Computed values

When the etch step (*Si)2(*SiF)Si• + C2F6(g) → (*Si)2(*SiF)SiF + CF3(CF2)(g) (the dangling bond taking F from C2F6) on mono-F-terminated Si(100)-(2×1) (one F bonded to each dimer atom) (1.18 nm^2 surface supercell) is calculated with transition-state theory on HSE06-D3(BJ)//r2SCAN+rVV10 with a ωB97M-V cluster correction (remark: r2SCAN+rVV10 missed its lab check on barriers; semilocal DFT tends to lower or remove radicals' barriers), the log10 of the rate of crossing the barrier in s⁻¹ (from the gas at 1 Torr, per free site, 25 °C) is -18.4, the log10 of the rate of crossing the barrier in s⁻¹ (from the gas at 1 Torr, per free site, 250 °C) is -9.6, the log10 of the rate of crossing the barrier in s⁻¹ (from the gas at 1 Torr, per free site, 600 °C) is -4.6, the log10 of the rate constant of crossing the barrier in s⁻¹ (from the adsorbed state, 25 °C) is -9.9 and the log10 of the rate constant of crossing the barrier in s⁻¹ (from the adsorbed state, 250 °C) is 0.0. When the etch step (*O)3Si(OH) + H2O(g) → (*O)2Si(OH)2 + *OH (H2O breaking the Si-O back bond, with a neighbouring group of the surface as the proton's relay) on non-crystalline SiO2 with free OH at an areal density of 1.4 nm⁻² (reacting Si initially has O nearest neighbors at 1.62, 1.64, 1.64 and 1.66 Å and loses its bond to the one at 1.64 Å, 1.45 nm² cell) is calculated with transition-state theory on HSE06-D3(BJ)//r2SCAN+rVV10 with a ωB97M-V cluster correction (remark: r2SCAN+rVV10 missed its lab check on barriers; a higher saddle may lie on the way; one patch of a glass that a learned potential made; one site of one small amorphous model; other bonds change too; the surface is metastable, as it has a lower form), the log10 of the rate of crossing the barrier in s⁻¹ (from the gas at 1 Torr, per free site, 250 °C) is -10.8, the log10 of the rate of crossing the barrier in s⁻¹ (from the gas at 1 Torr, per free site, 600 °C) is -6.1, the log10 of the rate constant of crossing the barrier in s⁻¹ (from the adsorbed state, 25 °C) is -24.6, the log10 of the rate constant of crossing the barrier in s⁻¹ (from the adsorbed state, 250 °C) is -8.9 and the log10 of the rate constant of crossing the barrier in s⁻¹ (from the adsorbed state, 600 °C) is -0.7.